First-principles data

DFT (r2SCAN) gives the bcc W(001) / 4 atomic planes of rock-salt TiN(001) / bcc W(001) junction (bottom → top, ε_max = 2.9%, close-packed rows ∥) (remark: an idealized interface) an interlayer separation, TiN to upper tungsten of 1.98 angstrom, a minimum N-W distance at the interface between the TiN and the upper W of 2.04 angstrom and a minimum Ti-W distance at the interface between the TiN and the upper W of 2.91 angstrom. HSE06-D3(BJ)//r2SCAN+rVV10 gives the reaction O-H* + WF6 → O-WF5* + HF (first ligand exchange) on hydroxylated monoclinic HfO2(-111), with 2.3 terminal OH and 2.3 bridging OH per nm² (1.31 nm² cell) (remark: not checked against measurements; other bonds change too) a reactant adsorption energy (negative if bound) of -2.61 eV, a net reaction energy including product desorption, from separated reactants to separated products of -2.30 eV and an E(adsorbed products) − E(separated reactants), before desorption of -2.14 eV. harmonic transition-state theory on RPBE//rev-vdW-DF2 predicts that the reaction CH3CH(CH3)CH3* → CH3C(CH3)CH3* + H* on Mo/N-terminated β-Mo2N(001) (remark: the reactant is unbound in this method, so this means little) has a log10 of the forward rate constant in s⁻¹ at 200 °C of 0.5, a log10 of the forward rate constant in s⁻¹ at 300 °C of 2.6 and a log10 of the forward rate constant in s⁻¹ at 400 °C of 4.0. HSE06-D3(BJ)//r2SCAN+rVV10 predicts that the reaction O-Hf(NEt2)3* → O-Hf(NEt2)(NEtCHMe)* + HNEt2 (hydrogen transfer between ligands; following O-H* + Hf(NEt2)4 → O-Hf(NEt2)3* + HNEt2; the grafted Hf is bonded to one O and one OH of the surface) on hydroxylated α-cristobalite SiO₂(101) with 4.9 single silanols per nm² (surface cell area 1.63 nm²) (remark: not checked against measurements) has a best-site reaction energy, products separated of 2.25 eV.